First-principles data

compound	symmetry	functional	bulk modulus B [GPa]
Pd2PtTeS4Se	P1	rVV10	58
IrSm₆O₁₂	#148	SevenNet-0 (machine-learned potential)	121